MgHg3Se4 (Pm-3m) by PET-OMat-S (machine-learned potential) (remark: doubtful: the cell and its end members may not have kept one structure) → MgSe–HgSe mixing energy (Fm$\bar{3}$m endmembers as reference) 29.41 meV/atom